formula & symmetry & theory & calculated density [g/cc] & ΔE vs. competing phases [meV per atom] & cohesive energy (E_coh) [eV per atom] \\
\hline
Rb2AgAuCl4 & Fmmm & r²SCAN+rVV10 & 4.48 & 46 & 3.12 \\